Simulation summary

cubic lead titanate (space group Pm3̄m, No. 221); DFT-PBE; calculated smallest direct gap: 1.672 eV